FeB-type TiSi [Pnma], (010) surface, 5.4 Å film | PBE (remark: doubtful: it includes the strain energy of another functional's geometry) | surface energy: 1.9 J/m²
Ga2AlP3 (1 0 0) [I-4m2, No. 119], 7.7 Å film | PET-OMAD-S+D3(BJ) (machine-learned potential) | surface energy: 1.2 J/m²
MgNb2O6 (magnesium metaniobate) [P-42_1m, No. 113], (1 0 0) face, 9.5 Å film | PBE | surface energy: 0.8 J/m²
CuInSe2 (copper indium selenide) [R3m, No. 160], (11-20) face, 4.1 Å film | PET-OMat-S (machine-learned potential) | surface energy: 0.2 J/m²